DFT results

- indium gallium phosphide InGaP2 in #115, (4+4) SL: PET-OMAD-S (machine-learned potential) average lattice thermal conductivity at 300 K 25.80 W m⁻¹ K⁻¹, in-plane (⊥ c) lattice thermal conductivity at 300 K 29.38 W m⁻¹ K⁻¹, κL along the c axis at 300 K 18.64 W m⁻¹ K⁻¹, mean κ_lat of the monoisotopic crystal at T = 300 K 26.41 W m⁻¹ K⁻¹